Calculated properties

crystal	symmetry	functional	surface formation energy [J/m²]
AlOsTcNb(110)	F-43m, cubic	r2SCAN	2.7